Computed values

| formula | system | theory | remark | initial-state contribution to the Ga 1s binding energy shift from the average over Ga atoms in the defect-free film [eV] | initial-state Ga 1s core-level shift (CLS) from the same atom's binding energy in the pristine structure [eV] |
|---|---|---|---|---|---|
| a-InGaZnO4 model prepared by cooling at 270 K/ps | Ga atom (bonded to 4 O; 3.97 Å from the defect) at an O vacancy (charge +2; the missing O was bonded to 1 In, 1 Ga and 1 Zn; nearest metals Ga at 1.7 Å, Zn at 2.4 Å, In at 2.9 Å, Zn at 3.1 Å and In at 3.6 Å) | r2SCAN | not checked against measurements; a learned potential made the glass; the structure isn't a minimum in HSE06; without the cell's charged background, about 0.2 eV higher per unit of positive charge; with the core hole its sign may differ | 0.53 | 0.23 |